When C$_{20}$H$_{22}$N$_{2}$O (P1) is calculated with HSE, the theoretical band gap E$_{g}$ is 4.31 eV.
When Ac2 N6 Np1 U1 (Fm$\bar{3}$m) is calculated with HSE, the theoretical band gap E$_{g}$ is 1.66 eV.
When Bi2 Cd1 O6 Pt1 (R3) is calculated with r²SCAN, the theoretical band gap E$_{g}$ is 1.25 eV.
We ran HSE on Cu1 Sn1 Y1 (P6$_{3}$mc) and found that its theoretical band gap E$_{g}$ is 0.00 eV.